First-principles data

Task: estimate the r2SCAN+rVV10//rev-vdW-DF2 result for CHOH on EtCp-precovered Mo(110) (2.3 EtCp/nm²) (surface cell area 1.75 nm²) (remark: the same calculation in rev-vdW-DF2 missed its lab check on clean surfaces).
Answer: formation energy (gas-phase references: CH4, H2O, H2) 1.22 eV

Task: estimate the r²SCAN result for a Ge vacancy near the interface of SiO2 on Si0.5Ge0.5(001) strained to Si (3.3 Å into the Si0.5Ge0.5 from interface 2, at a site bonded to 2 Ge + 2 Si, Fermi level at the VBM of Si0.5Ge0.5, against Ge) (remark: one site in one model; not converged with the cell's size; not checked against measurements).
Answer: formation energy, charge state +1 3.68 eV

Task: estimate the HSE06 result for interstitial O near the interface of SiO2 on Si(111) (0.6 Å into the Si from interface 1, bonded to 2 Si at charge 0, bonded to 2 Si at charge -2, Fermi level at the VBM of Si, against O2 molecules) (remark: one site in one model; its rebonding leaves an atom further out short of a bond; not checked against measurements).
Answer: formation energy, charge state -1 -0.14 eV

Task: estimate the HISS result for substitutional Ga on the Si site near the interface of SiO2 on the polar faces of Al0.25Ga0.75N (1.2 Å into the amorphous SiO2 from interface 2, the N face, (000-1), of Al0.25Ga0.75N against SiO2, at a site bonded to 1 N + 3 O, Fermi level at the VBM of Al0.25Ga0.75N, against α-Ga and Si) (remark: one site in one model; includes a wider rearrangement of the stack; a hybrid's energy for a metal is a doubtful reference; not checked against measurements).
Answer: formation energy, charge state +1 1.61 eV

Q: What does rev-vdW-DF2 give for OH adsorbed on the Ir(111) surface with 1.9 preadsorbed acetylacetonate ligands per nm² (1.61 nm² cell, acac: acetylacetonate) (remark: this method missed its lab check on clean surfaces)?
A: The ΔE_form (ref. H2O(g) and H2(g)) is 0.02 eV.

Task: estimate the optB88-vdW//rev-vdW-DF2 result for SiHCl2 adsorbed on Si-terminated MnP-type RhSi(011) (axes b < a < c) precovered with 4.4 CH2CHCH2 per nm² (1.58 nm² cell) (remark: the same calculation in rev-vdW-DF2 missed its lab check on clean surfaces; the layer rearranges into a higher form than its reference, and a lower one may exist).
Answer: formation energy (gas-phase references: HCl, SiH4, H2) -1.93 eV

Task: estimate the optB88-vdW//rev-vdW-DF2 result for Rh(PF3)2(ads) on Rh(100) (remark: the same calculation in rev-vdW-DF2 missed its lab check; a ligand is bound by another atom than usual).
Answer: E_f (vs. Rh(s), HF(g), PH3(g), H2(g)) -5.73 eV

Task: estimate the RPBE//rev-vdW-DF2 result for COOH adsorbed on Ru(10-15) precovered with 1.2 chd per nm² (1.69 nm² cell, chd: 1,3-cyclohexadiene) (remark: the same calculation in rev-vdW-DF2 missed its lab check on clean surfaces).
Answer: formation energy (gas-phase references: H2O, CH4, H2) 1.57 eV